Computed values

LAK predicts that D022 hafnium trialuminide has a formation enthalpy of -0.4 eV atom⁻¹. SevenNet-0+D3(BJ) (machine-learned potential) predicts that AlGa₄P₅ [R3m] has a formation enthalpy of -0.4 eV atom⁻¹. GGA-PBE gives Hf2IrNi [P4/mmm] a formation enthalpy of -0.7 eV atom⁻¹. WC predicts that InLiO [P4/mmm] has a formation enthalpy of -1.2 eV atom⁻¹.